According to PBEsol, Cu2Au4Y (space group I4/mmm, #139) has a reflectance at 589 nm of 64.84 %, a refractive index at 589 nm of 1.948, an extinction coefficient at 589 nm of 3.671, a refractive index at 193 nm of 1.032 and an extinction coefficient at 193 nm of 1.839.
According to PBEsol, beta-HgS (space group F-43m) (+1.2% uniaxial strain along [110]) has a reflectance at 589 nm of 30.28 %, a refractive index at 589 nm of 3.159, an extinction coefficient at 589 nm of 0.908, a refractive index at 193 nm of 2.088 and an extinction coefficient at 193 nm of 1.231. Experiment gives unstrained HgS (F-43m) a refractive index of 3.37 (at 589 nm, 4-coordinate polymorph).